DFT results

* thermal ALD of RhSi on Si-terminated MnP-type RhSi(011) (axes b < a < c) from Rh(CH2CHCH2)3, then Si3H8, doses: 10 Pa for 2 s then 100 Pa for 10 s, with 5 s purges: a mean-field microkinetic model on RPBE//rev-vdW-DF2 (worse than guessing on published processes) (remark: this model missed its lab check; growth from the precursor alone may be false; the precursor already loosens a ligand as it lands; the model has no sink for the precursor's carbon, so any that stays limits growth; unlimited, CVD-like growth from an endless supply of gas, with solid C favoured) net growth per cycle of rhodium at a deposition temperature of 400 °C 0.54 atoms/nm², net growth per cycle of silicon at a deposition temperature of 400 °C 0.54 atoms/nm²
* isolated In⁰–W⁰ atom pair, CM-frame energies, classical scattering off the repulsive wall of the lowest electronic state found: scalar-relativistic PBE0 (remark: not checked against measurements) diffusion cross-section Q⁽¹⁾ at E = 100 eV 5.51 Å², diffusion cross-section Q⁽¹⁾ at E = 300 eV 3.53 Å², diffusion cross-section Q⁽¹⁾ at E = 1000 eV 2.04 Å², diffusion cross-section Q⁽¹⁾ at E = 3000 eV 1.15 Å²
* Ru in place of one Ta atom 4.0 Å below the Al-terminated Al3Ta(110) surface: BEEF-vdW on rescaled rev-vdW-DF2 geometries (remark: the same calculation in rev-vdW-DF2 missed its lab check on pure metals) substitutional formation energy E_form (Ru supplied by solid ruthenium, Ta removed to solid tantalum) -0.07 eV
* H-covered Si(001)-2×1, reaction GaCl3(g) + H* → GaCl2* + HCl(g) (exchange with a surface group; the two bonds swap partners) at a surface Si atom, 2.36 nm² cell: ωB97M-V//r2SCAN+rVV10 (remark: not checked against measurements) E_ads before reaction (negative = bound) -0.66 eV, reaction energy from separated reactants to separated products 0.18 eV, reaction energy to the adsorbed product state, referenced to the separated reactants, before desorption -0.18 eV, product desorption energy 0.36 eV
* the aqueous cleavage of the Si-O bond of Si(OSiH3)3-OH (a cluster model of SiO2) by H2SO4, 3 further explicit waters, etchant at 1 mol/L, its parts already together, associative path: ωB97M-V/SMD//B3LYP-D4 (remark: this method missed its lab check) ΔG‡(25 °C, largest rise from reactants or any earlier minimum) 73.6 kJ mol⁻¹, log10 k (Eyring, per bond, k in s⁻¹, 25 °C, 1 M preassociated etchant) -0.1
* one V atom on free-standing monolayer 1H-MoSe2 with two Se vacancies, one in each face and as close as they can be, where it lands: r2SCAN+rVV10 (remark: this method missed its lab check) out-of-plane distance from the centre plane of the sheet 1.78 angstrom
* V_O + H near the interface of a-Al₂O₃ on a-InGaZnO₄, 2.0 angstroms inside the Al₂O₃ (amorphous) from interface 1: r2SCAN meta-GGA (remark: one site in one model; a lower structure may be missing; the passivant doesn't stay bonded at the defect; its depth differs with its charge; not checked against measurements) E_b(H) at constant q = +2 (vs. free H atom, E_b > 0 means bound) 2.00 eV
* layered hexagonal (held flat) Al0.67Sc0.33N with Mg on 12.5% of the cation sites and compensating vacancies on 4.17% of the N sites, stress-free, one quasi-random Al26Sc16Mg6N46 cell: DFT-LDA (remark: not checked against measurements) lattice constant a 3.453 angstrom, unit-cell edge c 4.245 angstrom
* gas-phase reaction [SrBr2]2 → 2 SrBr2: a collision-limit estimate on ωB97M-V//PBE0-D3(BJ) (remark: not checked against measurements) log10 of an upper bound on the high-pressure rate constant in s⁻¹ at 200 °C -5.7, log10 of an upper bound on the high-pressure rate constant in s⁻¹ at 300 °C -1.4, log10 of an upper bound on the high-pressure rate constant in s⁻¹ at 400 °C 1.7
* amorphous HfO₂ with 6.7 OH/nm², reaction O-H* + RuCpEt(CO)2 → O-RuEt(CO)2* + CpH (RuCpEt(CO)2 = dicarbonyl(cyclopentadienyl)(ethyl)ruthenium), cell footprint 1.19 nm²: optB88-vdW//r2SCAN+rVV10 (remark: r2SCAN+rVV10 missed its lab check on barriers; a higher saddle may lie on the way; one patch of a glass that a learned potential made) activation barrier from the adsorbed state 1.40 eV, transition-state energy referenced to the reactants at infinite separation 0.25 eV
* tetragonal (P42/nmc) Hf0.5Zr0.5O2 with uncompensated vacancies on 1.56% of the O sites, clamped to the polar phase's (111) plane at +2% biaxial strain, in its own lowest orientation, one quasi-random Hf16Zr16O63 cell: DFT-LDA (remark: not checked against measurements; the tetragonal cell is distorted, and is tetragonal only on average) pseudocubic short-axis length 5.049 angstrom, intermediate pseudocubic lattice parameter 5.051 angstrom, longest pseudocubic axis 5.163 angstrom
* 2H-MoTe₂ (P63/mmc) substitutionally doped with rhenium to 5.4×10²⁰ cm⁻³ (4.17% of the molybdenum sites), bulk layered crystal, periodic array of neutral dopants, at the undoped r2SCAN+rVV10 lattice, site symmetry mm2, no spin-orbit coupling: TASK on r2SCAN+rVV10 geometries (remark: not checked against measurements; another form is close in energy, and other methods may prefer it) net magnetisation per impurity atom 1 Bohr magnetons, local spin moment m_Re 0.62 Bohr magnetons, moment carried by the atoms neighbouring rhenium -0.06 Bohr magnetons
* one Ta atom on free-standing monolayer 1H-MoSe2 with O in place of one Se of the upper face: r2SCAN+rVV10 (remark: this method missed its lab check; the atom pulls one of the sheet's from its place; a lower state that displaces an atom of the sheet isn't counted) binding energy at the global-minimum site with respect to the free atom, positive if bound 5.40 eV, energy of the Ta atom at its global minimum site, bulk Ta as reference 2.90 eV, most favourable site energy, adatom on the perfect sheet taken as zero -2.89 eV
* gas-phase reaction [Cu(OAc)]2 → 2 Cu(OAc): a collision-limit estimate on CCSD(T)//PBE0-D3(BJ) (remark: not checked against measurements) log10 of an upper bound on the high-pressure rate constant in s⁻¹ at 200 °C -22.1, log10 of an upper bound on the high-pressure rate constant in s⁻¹ at 300 °C -14.8, log10 of an upper bound on the high-pressure rate constant in s⁻¹ at 400 °C -9.6
* one added water molecule (whole or as two hydroxyls) in amorphous In-Ga oxide (In:Ga = 1:2), at a site beside a void where it rests at charge 0 as two hydroxyls, with O bonded to Ga at 1.84 Å, Ga at 1.94 Å, and O bonded to Ga at 1.93 Å, Ga at 2.01 Å: r2SCAN meta-GGA (remark: a learned potential made the glass; not checked against measurements, and a related check on crystals missed; one site in one model) dissociation energy ΔE_diss (intact molecule → two hydroxyls) -1.04 eV
* surface-bound SiBrI₃ on silicon-terminated tetragonal WSi₂(112): r2SCAN+rVV10//rev-vdW-DF2 (remark: the same calculation in rev-vdW-DF2 missed its lab check; an adsorbate has partly split; some starts fell apart, so it may be short-lived) chemisorption or physisorption energy (negative if bound) -2.09 eV, reaction energy of formation from gaseous HBr, SiH₄, HI and H₂ -4.93 eV